Cu<sub>2</sub>Be<sub>13</sub>Te<sub>14</sub> (Pm) was studied in r2SCAN+rVV10, where its compression modulus equals 61 GPa.

Cd<sub>2</sub>ZnTe<sub>3</sub> (P4<sub>2</sub>/mmc) was studied in r2SCAN+rVV10, where its compression modulus equals 35 GPa.

CdZn<sub>3</sub>Ni<sub>4</sub>Pd<sub>2</sub>Pt<sub>2</sub>O<sub>16</sub> (C2) was studied in r2SCAN+U, where its compression modulus equals 179 GPa.

Sn2AsTe (R-3m) was studied in DFT (r2SCAN), where its compression modulus equals 56 GPa.